Calculated properties

crystal  symmetry  method  remark  energy of mixing from Ba3RuFe2O9 and Ca3RuFe2O9 in the P-3m1 structure [meV/atom]
Ba2CaRuFe2O9  P-3m1  r2SCAN+rVV10  doubtful: the cell and its end members may not have kept one structure  13.40